crystal, case, theory, remark, result
rupture of the silicon–carbon bond of the low-k organosilicate model compound Si(CH3)3-CH3 by the F⁻ anion in an aqueous medium, "3 further explicit waters, etchant at 1 mol/L, direct path with no adduct", ωB97M-V/C-PCM//B3LYP-D4, this method missed its lab check, "Gibbs free energy of the reactant complex relative to the separated reactants at 25 °C 41.0 kJ mol⁻¹; Gibbs energy of the transition state relative to the separated reactants (Si-F forms, Si-C breaks and 2 H transfers, 25 °C) 193.9 kJ/mol; Gibbs free energy change from the separated reactants to the product complex at 25 °C 7.1 kJ mol⁻¹"
"breaking of the gallium–oxygen bond by HCl in water in the Ga(OH)2(H2O)–OIn(OH)2(H2O) cluster model of indium, gallium, zinc or tin oxide (for example IGZO or ITO)", "3 further explicit waters, etchant at 1 mol/L, its parts already together, a path on which the metal first binds the new group", LC-ωPBE-D3(BJ)/SMD//B3LYP-D4, "this method missed its lab check; includes the metal's uptake of water; the metal may hold too few waters; forms with a further bridge, which can be much lower, were left out", "Gibbs free energy of the reactant complex relative to the separated reactants at 25 °C -87.6 kJ mol⁻¹; ΔG of the intermediate vs. separated reactants (bond intact, new ligand other than H2O on the metal, 25 °C) -78.7 kJ mol⁻¹; Gibbs free energy change from the separated reactants to the product complex at 25 °C -62.4 kJ mol⁻¹"
aqueous-phase H3PO4 attack cleaving the B–O linkage of a B(OH)2-OSi(OH)3 cluster representing borosilicate glass, "2 further explicit waters, etchant at 1 mol/L, associative path", ωB97M-V/C-PCM//B3LYP-D4, this method missed its lab check, "Gibbs free energy of the reactant complex relative to the separated reactants at 25 °C 12.5 kJ mol⁻¹; activation free energy from the separated reactants to the first transition state (B–O bond formation) at 25 °C 26.8 kJ mol⁻¹; G_rel of the 1st intermediate (adduct, T = 25 °C, referenced to separated reactants) 31.1 kJ mol⁻¹; relative free energy at 25 °C of the adduct formed as the second intermediate, with the sum of the isolated reactants set to zero 42.2 kJ mol⁻¹; Gibbs free energy of TS3 (B-O bond cleavage) relative to the separated reactants at 25 °C 54.4 kJ mol⁻¹; Gibbs free energy change from the separated reactants to the product complex at 25 °C 26.4 kJ mol⁻¹"
the aqueous cleavage of the B-N bond of B(NH2)(OH)-NHB(NH2)2 (a cluster model of boron nitride) by HF with H3O⁺, "3 further explicit waters, etchant at 1 mol/L, its parts already together, associative path", LC-ωPBE-D3(BJ)/SMD//B3LYP-D4, this method missed its lab check, "Gibbs free energy of the reactant complex relative to the separated reactants at 25 °C -20.7 kJ mol⁻¹; activation free energy from the separated reactants to the first transition state (B–F bond formation) at 25 °C -13.4 kJ mol⁻¹; G_rel of the 1st intermediate (adduct, T = 25 °C, referenced to separated reactants) -71.5 kJ mol⁻¹; Gibbs free energy of TS2 (3 H transfers) relative to the separated reactants at 25 °C -27.1 kJ mol⁻¹; relative free energy at 25 °C of the adduct formed as the second intermediate, with the sum of the isolated reactants set to zero -84.9 kJ mol⁻¹; Gibbs free energy change from the separated reactants to the product complex at 25 °C -102.5 kJ mol⁻¹"
aqueous cleavage of the Ge-H bond of GeH(GeH3)2-H (a cluster model of germanium) by HF with HCl, "3 further explicit waters, etchant at 1 mol/L, its parts already together, direct path with no adduct", ωB97M-V/C-PCM//B3LYP-D4, this method missed its lab check, "Gibbs free energy of the reactant complex relative to the separated reactants at 25 °C 55.9 kJ mol⁻¹; Gibbs free energy of activation for Ge–F bond formation, Ge–H bond cleavage and 3 H transfers at 25 °C relative to the separated reactants 131.1 kJ mol⁻¹; Gibbs free energy change from the separated reactants to the product complex at 25 °C 32.7 kJ mol⁻¹"
"aqueous oxidation of the Si-H bond of Si(OH)-H on an edge of a ten-atom cage cut from silicon and capped with H, as on a (100) face (a cluster model of silicon) by H2O2", "3 further explicit waters, etchant at 1 mol/L, multistep oxidation", r²SCAN-D4/SMD//B3LYP-D4, this method missed its lab check, "Gibbs free energy of the reactant complex relative to the separated reactants at 25 °C 15.8 kJ mol⁻¹; relative Gibbs energy of the intermediate adduct (25 °C, separated reactants taken as zero) 60.6 kJ mol⁻¹; free energy of the second transition state (H–O bond forming, Si–H and O–O bonds breaking, hydrogen transfer) with respect to the isolated reactants at 25 °C 67.3 kJ mol⁻¹; Gibbs free energy change from the separated reactants to the product complex at 25 °C -421.6 kJ mol⁻¹"
the aqueous cleavage of the Ge-O bond of GeH(GeH3)2-OH (a cluster model of germanium) by HF, "3 further explicit waters, etchant at 1 mol/L, associative path", ωB97M-V/SMD//B3LYP-D4, this method missed its lab check, "Gibbs free energy of the reactant complex relative to the separated reactants at 25 °C 15.5 kJ mol⁻¹; ΔG‡(TS1) relative to separated reactants (Ge–F formation + 4 H transfers, 25 °C) 65.6 kJ mol⁻¹; relative Gibbs energy of the intermediate adduct (25 °C, separated reactants taken as zero) 5.9 kJ mol⁻¹; Gibbs free energy change from the separated reactants to the product complex at 25 °C 10.0 kJ mol⁻¹"
the aqueous cleavage of the Si-N bond of Si(OH)2-NH in the ring Si(OH)2NH(SiH2NH) (a cluster model of silicon nitride) by water (helped by H3PO4), "3 further explicit waters, etchant at 1 mol/L, associative path", PBE0-D3(BJ)/SMD//B3LYP-D4, this method missed its lab check, "Gibbs free energy of the reactant complex relative to the separated reactants at 25 °C -4.9 kJ mol⁻¹; activation free energy from the separated reactants to the first transition state (Si–O bond formation) at 25 °C 10.8 kJ mol⁻¹; G_rel of the 1st intermediate (adduct, T = 25 °C, referenced to separated reactants) -30.2 kJ mol⁻¹; relative free energy at 25 °C of the adduct formed as the second intermediate, with the sum of the isolated reactants set to zero -23.4 kJ mol⁻¹; G(TS2) − ΣG(isolated reactants) for Si–N bond breaking with 2 H transfers at 25 °C -25.2 kJ mol⁻¹; Gibbs free energy change from the separated reactants to the product complex at 25 °C -107.4 kJ mol⁻¹"
"Ge(OH)3-OSi(OH)3 + OH⁻ reaction (aqueous, Ge-O cleavage, SiGe oxide cluster model)", "3 further explicit waters, etchant at 1 mol/L, associative path", ωB97M-V/C-PCM//B3LYP-D4, this method missed its lab check, "Gibbs free energy of the reactant complex relative to the separated reactants at 25 °C -35.2 kJ mol⁻¹; Gibbs free energy of the first transition state (Ge-O bond formation and H transfer) relative to the separated reactants at 25 °C -19.1 kJ mol⁻¹; relative Gibbs energy of the intermediate adduct (25 °C, separated reactants taken as zero) -45.8 kJ mol⁻¹; G(TS2) − G(separated reactants) for the Ge–O bond-breaking step at 25 °C -15.3 kJ mol⁻¹; Gibbs free energy change from the separated reactants to the product complex at 25 °C -22.0 kJ mol⁻¹"
cleavage of the Si–Si bond in the Si cluster model SiH2(SiH3)-SiH3 by aqueous F⁻, "no further explicit waters, etchant at 1 mol/L", r²SCAN-D4/SMD//B3LYP-D4, "this method missed its lab check; with so few waters the separated reactants lie too high, so the etchant seems too reactive", Gibbs free energy of the reactant complex relative to the separated reactants at 25 °C 14.6 kJ mol⁻¹; Gibbs free energy change from the separated reactants to the product complex at 25 °C 15.7 kJ mol⁻¹
"Si nitride Si-N bond cleavage by OH⁻ (Si(NH2)2F-NHSiH3 cluster, aqueous phase)", "4 further explicit waters, etchant at 1 mol/L, associative path", PBE0-D3(BJ)/SMD//B3LYP-D4, this method missed its lab check, "Gibbs free energy of the reactant complex relative to the separated reactants at 25 °C 22.0 kJ mol⁻¹; activation free energy from the separated reactants to the first transition state (Si–O bond formation) at 25 °C 52.5 kJ mol⁻¹; G_rel of the 1st intermediate (adduct, T = 25 °C, referenced to separated reactants) -9.5 kJ mol⁻¹; free energy of the hydrogen-transfer transition state TS2 with respect to the isolated reactants at 25 °C 21.4 kJ mol⁻¹; relative free energy at 25 °C of the adduct formed as the second intermediate, with the sum of the isolated reactants set to zero 23.8 kJ mol⁻¹; Gibbs free energy change from the separated reactants to the product complex at 25 °C -32.3 kJ mol⁻¹"
Si–Ge bond cleavage in SiH2(OH)-GeH3 (a cluster model of SiGe) by OH⁻ in aqueous solution, "3 further explicit waters, etchant at 1 mol/L, associative path", PBE0-D3(BJ)/SMD//B3LYP-D4, this method missed its lab check, "Gibbs free energy of the reactant complex relative to the separated reactants at 25 °C -17.5 kJ mol⁻¹; activation free energy from the separated reactants to the first transition state (Si–O bond formation) at 25 °C 45.5 kJ mol⁻¹; G_rel of the 1st intermediate (adduct, T = 25 °C, referenced to separated reactants) 8.8 kJ mol⁻¹; G(INT2) − G(separated reactants) at 25 °C (bond broken, new group on the center) -28.0 kJ mol⁻¹; Gibbs free energy change at 25 °C from the isolated reactants to the third transition state (transfer of hydrogen) -15.6 kJ mol⁻¹; Gibbs free energy change from the separated reactants to the product complex at 25 °C -78.2 kJ mol⁻¹"
the aqueous cleavage of the Si-N bond of SiF3-N(SiH3)2 (a cluster model of silicon nitride) by water (helped by H3PO4), "3 further explicit waters, etchant at 1 mol/L, associative path", ωB97M-V/SMD//B3LYP-D4, this method missed its lab check, "Gibbs free energy of the reactant complex relative to the separated reactants at 25 °C 22.2 kJ mol⁻¹; activation free energy from the separated reactants to the first transition state (Si–O bond formation) at 25 °C 38.1 kJ mol⁻¹; G_rel of the 1st intermediate (adduct, T = 25 °C, referenced to separated reactants) 17.7 kJ mol⁻¹; relative free energy at 25 °C of the adduct formed as the second intermediate, with the sum of the isolated reactants set to zero 32.6 kJ mol⁻¹; Gibbs free energy change at 25 °C from the isolated reactants to the third transition state (transfer of hydrogen) 40.0 kJ mol⁻¹; relative Gibbs energy of intermediate 3 (adduct, 25 °C, separated reactants = 0) 10.6 kJ mol⁻¹"
the aqueous cleavage of the Si-Si bond of Si(OH)3-SiH3 (a cluster model of silicon) by water, "1 further explicit water, in pure water, associative path", LC-ωPBE-D3(BJ)/SMD//B3LYP-D4, this method missed its lab check, "Gibbs free energy of the reactant complex relative to the separated reactants at 25 °C 14.4 kJ mol⁻¹; G_rel of the 1st intermediate (adduct, T = 25 °C, referenced to separated reactants) 70.7 kJ mol⁻¹; ΔG(TS2) vs. separated reactants (Si-Si breaks, H transfer, 25 °C) 129.5 kJ mol⁻¹; G(INT2) − G(separated reactants) at 25 °C (bond broken, new group on the center) 117.4 kJ mol⁻¹; Gibbs free energy of TS3 (2 H transfers) relative to the separated reactants at 25 °C 119.9 kJ mol⁻¹; Gibbs free energy change from the separated reactants to the product complex at 25 °C -86.4 kJ mol⁻¹"
aqueous oxidation of the Si-Si bond of Si(OH)3-SiH2BH3⁻ (a cluster model of boron-doped silicon) by peracetic acid, "3 further explicit waters, etchant at 1 mol/L, one-step oxidation", ωB97M-V/C-PCM//B3LYP-D4, this method missed its lab check, "Gibbs free energy of the reactant complex relative to the separated reactants at 25 °C 13.3 kJ mol⁻¹; Gibbs energy of the transition state relative to the separated reactants (2 Si-O bonds form, Si-Si breaks, O-O breaks and 2 H transfers, 25 °C) 96.6 kJ/mol; Gibbs free energy change from the separated reactants to the product complex at 25 °C -541.4 kJ mol⁻¹"
"Si–O scission in SiO2 by NH2OH(aq) (attacking atom: O, cluster model: SiF3-OSi(OH)3)", "3 further explicit waters, etchant at 1 mol/L, associative path", r²SCAN-D4/SMD//B3LYP-D4, this method missed its lab check, "Gibbs free energy of the reactant complex relative to the separated reactants at 25 °C 1.8 kJ mol⁻¹; Gibbs free energy of the first transition state (Si-O bond formation and H transfer) relative to the separated reactants at 25 °C 10.1 kJ mol⁻¹; G_rel of the 1st intermediate (adduct, T = 25 °C, referenced to separated reactants) -29.6 kJ mol⁻¹; Gibbs energy of the Si–O bond-forming transition state (TS2) at 25 °C measured from the reactants at infinite separation -3.1 kJ mol⁻¹; relative free energy at 25 °C of the adduct formed as the second intermediate, with the sum of the isolated reactants set to zero -19.3 kJ mol⁻¹; Gibbs free energy of the third transition state (Si–O cleavage with 2 H transfers) relative to the separated reactants at 25 °C 10.7 kJ mol⁻¹"
aqueous-phase Si–C scission by HF in the Si(OH)3-CH2SiH3 cluster model of SiC or SiCO, "4 further explicit waters, etchant at 1 mol/L, dissociative path", PBE0-D3(BJ)/SMD//B3LYP-D4, this method missed its lab check, "Gibbs free energy of the reactant complex relative to the separated reactants at 25 °C 13.5 kJ mol⁻¹; Gibbs energy of the first transition state relative to the separated reactants (Si-C breaks and 2 H transfers, 25 °C) 152.2 kJ/mol; Gibbs free energy of the intermediate (bond cleaved, nothing in its place) relative to the separated reactants at 25 °C 113.5 kJ mol⁻¹; Gibbs free energy of TS2 (Si–F bond formation and 2 H transfers) relative to the separated reactants at 25 °C 140.7 kJ mol⁻¹; Gibbs free energy change from the separated reactants to the product complex at 25 °C -73.6 kJ mol⁻¹"
the aqueous cleavage of the Al-N bond of Al(OH)2(H2O)-NHAl(OH)2(H2O) (a cluster model of AlN) by HF2⁻ with NH4⁺, "3 further explicit waters, etchant at 1 mol/L, its parts already together, a path on which the metal first binds the new group", LC-ωPBE-D3(BJ)/SMD//B3LYP-D4, "this method missed its lab check; includes the metal's uptake of water; the metal may hold too few waters; forms with a further bridge, which can be much lower, were left out", "Gibbs free energy of the reactant complex relative to the separated reactants at 25 °C -5.4 kJ mol⁻¹; Gibbs free energy of the first transition state (Al-F bond formation and H transfer) relative to the separated reactants at 25 °C 17.5 kJ mol⁻¹; G(first intermediate) − G(separated reactants) at 25 °C (intermediate with the bond intact and a new non-water group on the metal) -33.4 kJ mol⁻¹; Gibbs energy of the Al–F bond-forming transition state (TS2) at 25 °C measured from the reactants at infinite separation -4.1 kJ mol⁻¹; Gibbs free energy of the second intermediate (bond intact, new non-water ligand on the metal) relative to the separated reactants at 25 °C -54.8 kJ mol⁻¹; Gibbs free energy of TS3 (Al-N bond cleavage) relative to the separated reactants at 25 °C -11.0 kJ mol⁻¹"
Si–Si bond cleavage in the silicon cluster model Si(OH)3-SiH3 by HF2⁻ in the presence of NH4⁺ in aqueous solution, "3 further explicit waters, etchant at 1 mol/L, its parts already together, associative path", r²SCAN-D4/SMD//B3LYP-D4, this method missed its lab check, "Gibbs free energy of the reactant complex relative to the separated reactants at 25 °C 7.4 kJ mol⁻¹; activation free energy from the separated reactants to the first transition state (Si–F bond formation) at 25 °C 37.2 kJ mol⁻¹; G_rel of the 1st intermediate (adduct, T = 25 °C, referenced to separated reactants) 21.7 kJ mol⁻¹; free energy of the second transition state (Si–Si bond breaking) with respect to the isolated reactants at 25 °C 59.5 kJ mol⁻¹; G(INT2) − G(separated reactants) at 25 °C (bond broken, new group on the center) 32.3 kJ mol⁻¹; ΔG‡ of TS3 for Si–F formation with H transfer at 25 °C, measured from the separated reactants 71.6 kJ mol⁻¹"
the aqueous cleavage of the Zr-O bond of Zr(OH)3-OSi(OH)3 (a cluster model of a silicate of Zr) by OH⁻, "3 further explicit waters, etchant at 1 mol/L, hydrolysis", ωB97M-V/SMD//B3LYP-D4, "this method missed its lab check; includes the metal's uptake of water; the metal may hold too few waters; forms with a further bridge, which can be much lower, were left out", "Gibbs free energy of the reactant complex relative to the separated reactants at 25 °C -77.5 kJ mol⁻¹; ΔG‡ (Zr–O cleavage, 25 °C, vs. separated reactants) -29.5 kJ mol⁻¹; Gibbs free energy change from the separated reactants to the product complex at 25 °C -56.2 kJ mol⁻¹"
Ge–Si bond cleavage in Ge(SiH3)(OH)2-SiH3 (a cluster model of SiGe) by NH2O⁻ in aqueous solution, "3 further explicit waters, etchant at 1 mol/L, associative path", r²SCAN-D4/SMD//B3LYP-D4, this method missed its lab check, "Gibbs free energy of the reactant complex relative to the separated reactants at 25 °C -11.8 kJ mol⁻¹; Gibbs free energy of the first transition state (Ge-O bond formation and H transfer) relative to the separated reactants at 25 °C 3.3 kJ mol⁻¹; G_rel of the 1st intermediate (adduct, T = 25 °C, referenced to separated reactants) 1.0 kJ mol⁻¹; G(TS2) − G(separated reactants) for the Ge–Si bond-breaking step at 25 °C 77.3 kJ mol⁻¹; G(INT2) − G(separated reactants) at 25 °C (bond broken, new group on the center) 66.6 kJ mol⁻¹; Gibbs free energy change at 25 °C from the isolated reactants to the third transition state (transfer of hydrogen) 59.6 kJ mol⁻¹"
Hf–N bond breaking by HF2⁻(aq) in the Hf(OH)3-NHHf(OH)3 cluster model of an oxidized Hf nitride surface, "3 further explicit waters, etchant at 1 mol/L, a path on which the metal first binds the new group", ωB97M-V/SMD//B3LYP-D4, "this method missed its lab check; includes the metal's uptake of water; the metal may hold too few waters; forms with a further bridge, which can be much lower, were left out", "Gibbs free energy of the reactant complex relative to the separated reactants at 25 °C -150.7 kJ mol⁻¹; activation free energy from the separated reactants to the first transition state (Hf–F bond formation) at 25 °C -136.5 kJ mol⁻¹; ΔG of the intermediate vs. separated reactants (bond intact, new ligand other than H2O on the metal, 25 °C) -206.0 kJ mol⁻¹; G(TS2) − G(separated reactants) for the Hf–N bond-breaking step at 25 °C -151.8 kJ mol⁻¹; Gibbs free energy change from the separated reactants to the product complex at 25 °C -264.9 kJ mol⁻¹"
aqueous cleavage of the Ti-N bond of Ti(OH)3-NHTi(OH)3 (a cluster model of the oxidised surface of a nitride of Ti) by NH2OH (by its O), "3 further explicit waters, etchant at 1 mol/L, a path on which the metal first binds the new group", PBE0-D3(BJ)/SMD//B3LYP-D4, "this method missed its lab check; includes the metal's uptake of water; the metal may hold too few waters; forms with a further bridge, which can be much lower, were left out", "Gibbs free energy of the reactant complex relative to the separated reactants at 25 °C -24.3 kJ mol⁻¹; G(first intermediate) − G(separated reactants) at 25 °C (intermediate with the bond intact and a new non-water group on the metal) -7.7 kJ mol⁻¹; Gibbs free energy of the second intermediate (bond intact, new non-water ligand on the metal) relative to the separated reactants at 25 °C -38.8 kJ mol⁻¹; Gibbs free energy change from the separated reactants to the product complex at 25 °C -100.0 kJ mol⁻¹"
aqueous cleavage of the Ti-N bond of Ti(NH2)3-NHTi(NH2)3 (a cluster model of a nitrogen-rich nitride of Ti) by HO2⁻ (keeping its O-O bond), "3 further explicit waters, etchant at 1 mol/L, direct path with no adduct", ωB97M-V/C-PCM//B3LYP-D4, "this method missed its lab check; includes the metal's uptake of water; the metal may hold too few waters; forms with a further bridge, which can be much lower, were left out", Gibbs free energy of the reactant complex relative to the separated reactants at 25 °C -229.9 kJ mol⁻¹; free energy of activation (ΔG‡) measured from the separate reactants for replacing the Ti-N bond with Ti-O at 25 °C -216.9 kJ mol⁻¹; Gibbs free energy change from the separated reactants to the product complex at 25 °C -297.3 kJ mol⁻¹